{"compound": "amorphous oxide with a metal composition of In:Ga:Zn = 1:3:2", "system": "Ga atom (neighbours O at 1.83, 1.89 and 1.93 Å; H at 1.55 Å; nearest metal Ga at 3.11 Å; 1.55 Å from the defect) at an O vacancy with one H 3.8 Å away (charge -1; as H on metal; the missing O was bonded to 3 Ga; the metals nearest to the vacant site are Ga at 1.4 Å, In at 2.1 Å, Zn at 2.4 Å, Ga at 3.3 Å and Ga at 3.4 Å)", "method": "HSE06 on r2SCAN geometries", "remark": "such values missed their lab check; a learned potential made the glass; metals trap two of the electrons, and in HSE06 such forms are almost never as stable as charge +1", "⁷¹Ga C_Q [MHz]": -28.3, "asymmetry parameter of the nuclear quadrupole interaction": 0.39}
{"compound": "cubic Y2O3", "space_group": "Ia-3, #206", "system": "(Ca_{Y} + H_{i}) complex, charge -1, spin 1/2, on the Y site with 6 O at a mean 2.28 Å, about C1 symmetry, nucleus: O with 1 H at 2.09 Å, 3 Y at 2.24 to 2.32 Å and 1 Ca at 2.38 Å, 2.09 Å from the atom with the most spin", "method": "hybrid DFT (HSE06)", "remark": "this charge is never the stable one", "oxygen-17 hyperfine interaction tensor eigenvalue closest to zero [MHz]": -15.0, "intermediate-magnitude principal value of the ¹⁷O hyperfine tensor [MHz]": -15.5, "¹⁷O principal hyperfine coupling constant (largest in magnitude) [MHz]": -115, "core-polarisation term of the isotropic ¹⁷O HFCC [MHz]": 28.6}